Calculated properties

SiC (space group F-43m), As on Si's site at the C core of the 90° Shockley partial, Burgers vector 1/6⟨112⟩, line along ⟨110⟩, glide plane (111), core structure: glide set, with the double-period reconstruction, one defect per 12.3 Å of line | r²SCAN (remark: this method missed its lab check in Si) | binding energy to the dislocation (positive if they attract, charge +1) 0.26 eV
a-In-Zn-O (cation ratio In:Zn = 1:5), O atom (bonded to 1 In and 2 Zn at 1.97 to 2.08 Å), pristine, quenched model 6 | LAK on r2SCAN geometries (remark: such values missed their lab check; a learned potential made the glass) | quadrupole coupling C_Q of ¹⁷O 2.87 MHz
GaN(10-10), with one F on each top Ga and one H on each top N, etch step *GaF + *NH + HF(g) + H2O(g) → *GaF-F + *NH-H + H2O(g) (HF splitting its H-F bond over GaF and NH, with H2O as the proton's relay), 0.99 nm² cell | HSE06-D3(BJ)//r2SCAN+rVV10 (remark: the saddle covers only a later part of the step) | computed gap of the thin slab with its surface states (at the transition state) 3.85 eV
titanium silicon carbide (space group P63/mmc) | r²SCAN | mean Bader charge of Ti 1.59 e | mean Bader charge of Si -1.03 e | mean Bader charge of C -1.88 e
niobium (space group Im-3m), interstitial-interstitial H–N complex, 108-site supercell, pair separation 3.31 Å, 1 common host neighbor, H coordinated by 4 Nb and N by 6 Nb | r²SCAN | change in the relaxation volume on pairing 0.2 Å³ | largest displacement of a host atom 0.39 Å | Bader charge of H -0.67 e | shortest H-Nb distance 1.89 Å | Bader charge of N -1.71 e | shortest N-Nb distance 2.03 Å
CO2 adsorbed on fluorinated wurtzite ZnO(10-10), with 11.9 F per nm², coverage 0.75 per nm², intact | r2SCAN+rVV10 (remark: the surface is metastable, as it has a lower form) | net Bader charge on the adsorbate 0.00 e | vacuum level shift on adsorption -0.12 eV
IrAl (space group Pm-3m), substitutional Cd impurity at the Ir site | RPBE on r2SCAN geometries (remark: not checked against measurements) | solution energy (against bulk Cd and bulk Ir) 3.18 eV
the reaction CH2CH2I* → CH2CHI* + H* on Pt(111) | optB88-vdW//rev-vdW-DF2 (remark: the same calculation in rev-vdW-DF2 missed its lab check) | activation barrier from the adsorbed reactant 1.08 eV
titanium disilicide (space group Cmcm), C49 structure, axes a < c < b, shear on (001) along [100], all other stresses relaxed | r²SCAN (remark: past the first instability in r2SCAN) | strain normal to the plane (at 17.5% shear strain) 3.9 % | strain normal to the plane (at 21% shear strain) 5.9 % | strain normal to the plane (at 24.5% shear strain) 7.9 % | strain normal to the plane (at 28% shear strain) 9.8 %
amorphous In-Zn oxide (In:Zn = 1:3), Zn atom (bonded to 4 O; 2.92 Å from the defect) at an O vacancy with one H 2.1 Å away (charge -1; as H on metal; the missing O was bonded to 2 In and 2 Zn; the metals nearest to the vacant site are Zn at 1.7 Å, In at 2.0 Å, Zn at 2.3 Å, In at 2.6 Å and Zn at 2.6 Å) | LAK on r2SCAN geometries (remark: such values missed their lab check; a learned potential made the glass; it may ionize in a larger cell; metals trap two of the electrons, and in HSE06 such forms are almost never as stable as charge +1) | quadrupole coupling C_Q of ⁶⁷Zn -14.5 MHz
amorphous In-Zn oxide (In:Zn = 1:2), O atom (bonded to 1 In and 3 Zn; 3.26 Å from the defect) at interstitial H (charge -1; as H on metal; nearest metals Zn at 1.6 Å, In at 1.8 Å, Zn at 2.4 Å, Zn at 2.9 Å and Zn at 3.1 Å) | HSE06 on r2SCAN geometries (remark: such values missed their lab check; a learned potential made the glass; usually not the lowest form at this charge) | quadrupole coupling C_Q of ¹⁷O -3.01 MHz
amorphous Ga-Zn oxide (Ga:Zn = 5:1), O atom (bonded to 2 Ga; 3.97 Å from the defect) at an O vacancy (charge 0; the missing O was bonded to 3 Ga; nearest metals Ga at 1.5 Å, Ga at 1.6 Å, Ga at 2.8 Å, Ga at 3.1 Å and Ga at 3.7 Å) | LAK on r2SCAN geometries (remark: such values missed their lab check; a learned potential made the glass) | quadrupole coupling C_Q of ¹⁷O 5.34 MHz
Si3H8(ad) → SiH3SiH2SiH2(ad) + H(ad) on Co/Si-terminated CoSi(100) precovered with CH2CHCH2 at 3.4 × 10¹⁴ cm⁻², surface cell area 1.17 nm² | optB88-vdW//rev-vdW-DF2 (remark: the same calculation in rev-vdW-DF2 missed its lab check on clean surfaces' barriers; the layer rearranges into a higher form than its reference, and a lower one may exist; the top lies below the separated reactants or products) | reverse activation barrier from the separately adsorbed products -0.20 eV | energy of the transition state relative to the gas-phase reactant -1.41 eV
V_O defect in the interface region of SiO2 on Si(001), 5.9 Å into the amorphous SiO2 from interface 1, total charge 0, reaction: Si-Si + a free H atom → Si• + H-Si, or a bridge of H | r2SCAN+rVV10 (remark: one path at one site in one model; more than one step, with one saddle converged; r2SCAN's zero-point terms may not suit the hybrids; not checked against measurements) | energy of the transition state relative to the neutral site alone and a free H atom 0.03 eV
monoclinic ZrO2 (space group P21/c), Ga on Zr's site next to Sr on Zr's site, charge -3, atom: Sr with 7 O at 2.30 to 2.54 Å, part of the defect | r2SCAN ΔSCF (remark: such values missed their lab check, which had only other elements) | core-level Sr 3d binding-energy shift (relative to Sr on Zr's site at charge -2) 0.14 eV | initial-state part of the Sr 3d shift (relative to Sr on Zr's site at charge -2) 0.12 eV | final-state (screening) part of the Sr 3d shift (relative to Sr on Zr's site at charge -2) 0.02 eV
amorphous InGaZnO4 with a low mass density of 4.75 g cm⁻³, O atom (neighbours Ga at 1.81 Å (which has 3 O), Ga at 1.91 Å (4 O), In at 2.22 Å (5 O); 3.14 Å from the defect) at an O vacancy (charge +2; the missing O was bonded to 1 In and 1 Ga; nearest metals In at 2.4 Å, Ga at 2.5 Å, In at 3.0 Å, Ga at 3.3 Å and Zn at 3.3 Å), broadening of 1 eV, energy axis shifted so the ZnO peak matches experiment | LAK with a full core hole on r2SCAN geometries (remark: not checked against measurements; a learned potential made the glass; includes a lasting rearrangement of the glass) | peak cross-section of the O K-edge absorption (1st of 4 peaks) 1.35 Mb | peak cross-section of the O K-edge absorption (2nd of 4 peaks) 0.60 Mb | peak cross-section of the O K-edge absorption (3rd of 4 peaks) 0.70 Mb | peak cross-section of the O K-edge absorption (4th of 4 peaks) 0.48 Mb
a-In-Ga-Zn-O (In:Ga:Zn = 3:2:1) containing an H_i defect, simulation cell of 174 atoms, sample ID 2 | DD-PBE0 + transition-state theory with r2SCAN prefactors (remark: a learned potential made the glass; the activation energy is too high, to judge by measurements) | log10 of the defect's diffusivity in cm²/s (at 100 °C, Fermi level at the conduction band minimum, with trapping at charge -1) -15.3
transition state of the gas-phase silylation MoH2Cp2 + SiHCl3 → MoH(SiCl3)Cp2 + H2, singlet reaction channel | ωB97X-D3(BJ) | magnitude of the imaginary frequency 457 cm-1 | H-Si distance (additional bond between the two reactants) 1.87 Å | H-Si Mayer bond order (additional bond between the two reactants) 0.28 | total Hirshfeld charge on the first reactant's atoms 0.23 e
alpha-tin monoxide (space group P4/nmm), H–H defect pair (H_i–H_i), charge +2, C1 symmetry, atom: the defect's H with the longer distance to its nearest O, with 1 O as neighbours | r²SCAN (remark: the structure may be metastable in r2SCAN) | single-atom (Einstein) wavenumber (stiffest axis, with all other atoms held) 3148 cm-1 | single-atom (Einstein) wavenumber (middle axis, with all other atoms held) 1023 cm-1 | single-atom (Einstein) wavenumber (softest axis, with all other atoms held) 811 cm-1
(101)-oriented alpha-cristobalite SiO2 with 4.9 Q3 Si-OH surface sites per nm², gain peak (mostly the bend of OH bonded to Si; the lower in wavenumber of 2 such) in the infrared difference spectrum (after less before, reacting groups only, field normal to the surface, 20 cm-1 line width) of the step O-H* + SiMe3(NEt2) → O-SiMe2(NEt2)* + CH4, cell area 1.6 nm² | r2SCAN+rVV10 (remark: such values missed their lab check in r2SCAN+rVV10; the product may have lower forms) | harmonic wavenumber 1037 cm-1
argutite (germanium dioxide), substitutional Zn impurity at the Ge site, charge +1, spin 3/2, about C2h symmetry, nucleus: O with 3 Ge at 1.88 to 1.90 Å, 4.8 Å from the atom with the most spin, mean of 2 alike | r2SCAN on HSE06 geometries | quadrupole coupling eQVzz/h of ¹⁷O 7.69 MHz | net spin on the atom (in its Voronoi cell) 0.022 electrons
diamond cubic Si (space group Fd-3m), Sn on Si's site next to Te on Si's site, charge +1, spin 1/2, about C3v symmetry, nucleus: Si with 4 Si at 2.35 to 2.36 Å, 3.62 Å from the atom with the most spin, mean of 6 alike | PBEsol on HSE06 geometries (remark: probably depends on the cell's size) | net spin on the atom (in its Voronoi cell) 0.010 electrons
zinc-blende GaAs (space group F-43m), N on As's site next to interstitial H, net spin 1 μB at charge 0 and 0 μB at charge -1, in a metastable form at charge 0 | r²SCAN (remark: one vibration describes it poorly; such values missed their lab check) | effective phonon energy (charge 0, along the 0/-1 configuration coordinate) 15 meV | Huang Rhys factor (charge -1, from the geometry of charge 0) 34 | effective phonon energy (charge -1, along the 0/-1 configuration coordinate) 20 meV
interstitial Ni in amorphous Al2SiO5, electron chemical potential at midgap | r2SCAN+rVV10 on r2SCAN geometries (remark: not checked against measurements; a learned potential made the glass) | most stable charge state 1 e
2×1 reconstructed Si0.5Ge0.5(100) surface, each dimer atom bearing one H, with F substituted for H at a density of 4.9 per square nanometre, recoil ejection of SiF2 from the surface, whole SiF2 group kicked along the outward surface normal, 2 Si–Si bonds to the surface, group's Si atom 3.01 Å below the topmost atom, 1.22 nm² cell, 0 K | PBEsol on r2SCAN geometries (remark: not checked against measurements) | frozen-atom removal energy (to take neutral SiF2 far away with every atom frozen) 3.50 eV
β-Si3N4(0001) with 6.0 NH2/nm² and 6.0 NH/nm², band of the symmetric C-H stretch of CH3 bonded to C (6 modes per cell) at the reacting site after the step N-H* + Mo(NtBu)2(NMe2)2 → N-Mo(NtBu)2(NMe2)* + HNMe2, cell area 1.5 nm² | PBEsol (remark: the product may have lower forms) | mean length of the stretching bonds 1.103 Å
free sheet of graphene, one impact of a neutral 25 eV Cl atom, normal incidence, impact line 1.10 Å from one top C atom and 1.11 Å from another top C atom, slab at 0 K | r2SCAN molecular dynamics (remark: not checked against measurements; one trajectory, not a mean) | kinetic energy of the reflected Cl 1.33 eV | share of its energy that the reflected Cl keeps 5.3 % | exit angle of the reflected Cl (from the normal) 26 degrees | scattering angle of the reflected Cl (from its incident direction) 154 degrees
amorphous In-Ga oxide (In:Ga = 2:1), O atom (bonded to 4 In at 2.07 to 2.31 Å), defect-free, quenched sample 5 | r2SCAN with semicore states (remark: such values missed their lab check; a learned potential made the glass) | quadrupole coupling C_Q of ¹⁷O 2.49 MHz
A-type lanthanum oxide, substitutional Bi impurity at the La site, μ_tot(q = 0) = 0 μB, μ_tot(q = -1) = 1 μB, q = 0 in a metastable atomic configuration | HISS (remark: one charge is never the lowest (negative U); this method missed its lab check) | transition level above valence band (0/-1) 4.62 eV | transition level below conduction band (0/-1) 1.27 eV
H abstraction from adsorbed AlH3(N(CH3)3) to give adsorbed AlH2(N(CH3)3) and adsorbed H on Ru(0001) with 5.9 Cl nm⁻² preadsorbed, surface cell area 1.02 nm² | optB88-vdW//rev-vdW-DF2 (remark: the same calculation in rev-vdW-DF2 missed its lab check on clean surfaces' barriers; no saddle, as the path falls straight to the products; the top lies below the separated reactants or products) | energy of the proposed path's top above the adsorbed reactant -0.03 eV | energy of the proposed path's top relative to the gas-phase reactant -3.50 eV
a-Ga-Zn-O (cation ratio Ga:Zn = 2:1), O atom (neighbours Ga at 1.88 Å (which has 5 O), Zn at 1.98 Å (6 O), Ga at 1.99 Å (5 O), Zn at 2.13 Å (5 O)), quenched, defect-free, sample ID 3, 1 eV broadening applied, energy calibrant: measured ZnO peak | r2SCAN with a full core hole (remark: not checked against measurements; a learned potential made the glass) | peak cross-section of the O K-edge absorption (1st of 3 peaks) 1.17 Mb | peak cross-section of the O K-edge absorption (2nd of 3 peaks) 1.02 Mb | peak cross-section of the O K-edge absorption (3rd of 3 peaks) 0.31 Mb
polar orthorhombic (Pca21) Hf0.5Zr0.5O2 with Ga on 3.12% of the cation sites and P on 3.12% of the cation sites, stress-free, one quasi-random Hf15Zr15GaPO64 cell, single domain, axis 1 the long one and 3 along the polarization as counted from fluorite | PBEsol (remark: not checked against measurements) | elastic constant C11 318 GPa | elastic constant C22 349 GPa | elastic constant C33 354 GPa | elastic constant C23 128 GPa | elastic constant C13 107 GPa | elastic constant C12 124 GPa